DFT results

formula & case & method & remark & result \\
\hline
amorphous HfO2 with 6.7 OH per nm² & reaction O-[C3H9Si]* + ZrCl4 → O-ZrCl3* + [C3H9Si]Cl at a full inhibitor layer of (dimethylamino)trimethylsilane (bound by SiMe3(NMe2) + H* → SiC3H9* + C2H7N; 2.5 per nm²), 1.19 nm² cell, gas at 10 Pa & transition-state theory on optB88-vdW//r²SCAN+rVV10 & not checked against measurements; one patch of a glass that a learned potential made; with estimated vibrations & log10 of the site-normalised net rate (s⁻¹) at 150 °C, parallel reactions not considered -2.0; log10 of the site-normalised net rate (s⁻¹) at 250 °C, parallel reactions not considered -1.9; log10 of the site-normalised net rate (s⁻¹) at 350 °C, parallel reactions not considered -1.8 \\
pristine TiN(100) & bis(ethylcyclopentadienyl)ruthenium adsorbed on a full inhibitor layer of imidazole (bound by imidazole → C3H3N2* + ½ H2; 3.9 per nm²), less one molecule per cell,, A = 1.78 nm² per cell & rev-vdW-DF2//r²SCAN+rVV10 & not checked against measurements; the inhibitors move aside, over an unknown barrier & adsorption energy for molecular (undissociated) adsorption, negative if favourable -1.19 eV \\